MgPbZn2Se4 [I-42m]
functional: HSE06
calculated direct band gap: 2.598 eV
hole conductivity effective mass (directional harmonic mean): 0.729 m_e